Computed values

Formula  Symmetry  Case  Functional  Remark  ¹⁷O isotropic hyperfine coupling constant [MHz]  Anisotropic ¹⁷O hyperfine coupling constant b (A∥ = a + 2b) [MHz]
monoclinic HfO2  P21/c  W on Hf's site next to Y on Hf's site, charge 0, spin 1/2, about C1 symmetry, nucleus: O with 1 W at 1.96 Å, 1 Hf at 2.04 Å and 1 Y at 2.19 Å, 1.96 Å from the atom with the most spin  r2SCAN on HSE06 geometries  in a test radical the isotropic part was over 25% off the all-electron value  -0.78  -3.92